DFT (r2SCAN) predicts that the (0001) surface of Hf7N [R-3] has a work function of 4.4 eV.
r²SCAN+rVV10 predicts that chalcopyrite ZnGeP2 [I-42d] has a magnetic moment of 0.0 μB per atom.